AgGaS5Zn3 (No. 1), point defect V_Ag, site 1a at 0.5 0.13 0.4 by r2SCAN with HSE06 band edges (remark: further charges may be stable) → (0/1-) CTL above the VBM 0.32 eV, (0/1-) CTL below the CBM 2.53 eV
GaGeSc2(111) slab (No. 38), terminated by Ga over Sc by DFT (r2SCAN) → WF 4.03 eV